First-principles data

paraelectric hexagonal YMnO3 (P63/mmc) by r2SCAN+U -> net magnetic moment μ 0.00 Bohr magnetons per atom; vs experimental value: YMnO3 (hexagonal, P63cm): saturation moment per atom = 0.04 μB (in a saturating field, average per Mn over oxygen-deficient strained film on Al2O3 with coexisting ferromagnetic and antiferromagnetic regions, SQUID magnetometry)
C15b YbCu4In by PBE -> net magnetic moment μ 0.00 Bohr magnetons per atom
Rb3SbO4 (I-42m, no. 121) by r2SCAN -> net magnetic moment μ 0.00 Bohr magnetons per atom
K3CoO4 (I-42m) by r2SCAN+U -> net magnetic moment μ 0.00 Bohr magnetons per atom
Si2AsH7 (Cmc2_1, no. 36) by r2SCAN+D4 -> net magnetic moment μ 0.00 Bohr magnetons per atom
ThRhGe (P-6m2, no. 187) by r2SCAN -> net magnetic moment μ 0.00 Bohr magnetons per atom
SnS (Pm-3m) by PBE -> net magnetic moment μ 0.00 Bohr magnetons per atom
TlCu2F7 (Imma, no. 74) by r2SCAN+rVV10 -> net magnetic moment μ 0.00 Bohr magnetons per atom
NbFeB (I4_1/amd, no. 141) by r2SCAN -> net magnetic moment μ 0.72 Bohr magnetons per atom
Ba3CeNiO6 (R-3c) by r2SCAN -> net magnetic moment μ 0.00 Bohr magnetons per atom
Y2Ti2O5Se2 (I4/mmm) by r2SCAN -> net magnetic moment μ 0.00 Bohr magnetons per atom
Cd3PI3 (Cmc2_1, no. 36) by PBE -> net magnetic moment μ 0.00 Bohr magnetons per atom
ordered RaZr0.5Ti0.5O3 (P4mm, no. 99) by r2SCANh -> net magnetic moment μ 0.00 Bohr magnetons per atom
LiCr(CO3)2 (R-3, no. 148) by r2SCAN (remark: the magnetic order is undecided) -> net magnetic moment μ 0.30 Bohr magnetons per atom
LaPd2In (P6_3/mmc, no. 194) by r2SCAN -> net magnetic moment μ 0.00 Bohr magnetons per atom
Ag2CuMnO4 (C2/m, no. 12) by r2SCAN+U -> net magnetic moment μ 0.25 Bohr magnetons per atom
PtBr4 (P2/c, no. 13) by r2SCAN+D4 -> net magnetic moment μ 0.00 Bohr magnetons per atom
BeFe2(SO4)F4 (Amm2, no. 38) by r2SCAN+U -> net magnetic moment μ 0.00 Bohr magnetons per atom
Cs2Sr(O2)2 (Fddd, no. 70) by r2SCAN -> net magnetic moment μ 0.00 Bohr magnetons per atom
Li2Mn5Al5 (P4/mmm, no. 123) by r2SCAN -> net magnetic moment μ 0.31 Bohr magnetons per atom
NbMn6Ga2Ge4 (P6/mmm, no. 191) by r2SCAN -> net magnetic moment μ 1.00 Bohr magnetons per atom
stannite Cu2ZnGeSe4 by HSEsol -> net magnetic moment μ 0.00 Bohr magnetons per atom
HgUF6 (P4_2/m, no. 84) by r2SCAN+U (remark: the magnetic order is undecided) -> net magnetic moment μ 0.25 Bohr magnetons per atom
BiSc2Se3I3 (Pmmn) by r2SCAN+D4 -> net magnetic moment μ 0.00 Bohr magnetons per atom